With r²SCAN+rVV10, we obtain for BiCa₂Sn in #123 a nearest neighbours (Ca–Bi) of 3.38 Å and a nearest neighbours (Ca–Sn) of 3.38 Å. Calculations on GeLa₂Ni in #62 with DFT (r2SCAN) yield a mean Bader charge (La) of 1.26 e, a mean Bader charge (Ni) of -0.86 e and a mean Bader charge (Ge) of -1.65 e.